{"compound": "Mg2Sn5", "space_group": "Pmmn", "method": "r2SCAN meta-GGA", "intraband plasma frequency [eV]": 5.67, "√⟨v_F²⟩ [×10⁵ m/s]": 8.55, "resistivity–mean free path product (ρλ) [×10⁻¹⁶ Ω m²]": 14.0, "smallest intraband plasma frequency [eV]": 4.06, "largest intraband plasma frequency [eV]": 6.34, "product of bulk resistivity and mean free path (ρ_0λ) along the optimal axis [×10⁻¹⁶ Ω m²]": 11.3}
{"compound": "Sr2Pd4Si3", "space_group": "Cmce", "method": "r2SCAN meta-GGA", "intraband plasma frequency [eV]": 3.38, "√⟨v_F²⟩ [×10⁵ m/s]": 4.09, "resistivity–mean free path product (ρλ) [×10⁻¹⁶ Ω m²]": 19.8, "smallest intraband plasma frequency [eV]": 3.26, "largest intraband plasma frequency [eV]": 3.54, "product of bulk resistivity and mean free path (ρ_0λ) along the optimal axis [×10⁻¹⁶ Ω m²]": 18.3}
{"compound": "CaLaP", "space_group": "I4/mmm", "method": "r2SCAN+rVV10", "intraband plasma frequency [eV]": 2.06, "√⟨v_F²⟩ [×10⁵ m/s]": 2.23, "resistivity–mean free path product (ρλ) [×10⁻¹⁶ Ω m²]": 33.2, "smallest intraband plasma frequency [eV]": 0.41, "largest intraband plasma frequency [eV]": 2.50, "product of bulk resistivity and mean free path (ρ_0λ) along the optimal axis [×10⁻¹⁶ Ω m²]": 22.9}
{"compound": "Zr2ZnAl", "space_group": "I4/mmm", "method": "r2SCAN meta-GGA", "intraband plasma frequency [eV]": 4.08, "√⟨v_F²⟩ [×10⁵ m/s]": 3.87, "resistivity–mean free path product (ρλ) [×10⁻¹⁶ Ω m²]": 12.4, "smallest intraband plasma frequency [eV]": 2.61, "largest intraband plasma frequency [eV]": 4.65, "product of bulk resistivity and mean free path (ρ_0λ) along the optimal axis [×10⁻¹⁶ Ω m²]": 9.77}
{"compound": "Sc4HfAl5", "space_group": "P4/mmm", "method": "r2SCAN meta-GGA", "intraband plasma frequency [eV]": 3.86, "√⟨v_F²⟩ [×10⁵ m/s]": 4.28, "resistivity–mean free path product (ρλ) [×10⁻¹⁶ Ω m²]": 16.0, "smallest intraband plasma frequency [eV]": 3.04, "largest intraband plasma frequency [eV]": 4.22, "product of bulk resistivity and mean free path (ρ_0λ) along the optimal axis [×10⁻¹⁶ Ω m²]": 13.4}
{"compound": "LaNi3Zn2", "space_group": "P6/mmm", "method": "r2SCAN meta-GGA", "intraband plasma frequency [eV]": 4.38, "√⟨v_F²⟩ [×10⁵ m/s]": 4.93, "resistivity–mean free path product (ρλ) [×10⁻¹⁶ Ω m²]": 13.5, "smallest intraband plasma frequency [eV]": 3.38, "largest intraband plasma frequency [eV]": 5.90, "product of bulk resistivity and mean free path (ρ_0λ) along the optimal axis [×10⁻¹⁶ Ω m²]": 8.43}
{"compound": "Sr2ScPt4Al3", "space_group": "P-4m2", "method": "r2SCAN meta-GGA", "intraband plasma frequency [eV]": 3.95, "√⟨v_F²⟩ [×10⁵ m/s]": 5.08, "resistivity–mean free path product (ρλ) [×10⁻¹⁶ Ω m²]": 17.1, "smallest intraband plasma frequency [eV]": 2.33, "largest intraband plasma frequency [eV]": 4.55, "product of bulk resistivity and mean free path (ρ_0λ) along the optimal axis [×10⁻¹⁶ Ω m²]": 13.0}
{"compound": "Cu5AuZn2", "space_group": "Pbam", "method": "r2SCAN meta-GGA", "intraband plasma frequency [eV]": 7.05, "√⟨v_F²⟩ [×10⁵ m/s]": 9.62, "resistivity–mean free path product (ρλ) [×10⁻¹⁶ Ω m²]": 10.0, "smallest intraband plasma frequency [eV]": 6.87, "largest intraband plasma frequency [eV]": 7.20, "product of bulk resistivity and mean free path (ρ_0λ) along the optimal axis [×10⁻¹⁶ Ω m²]": 9.63}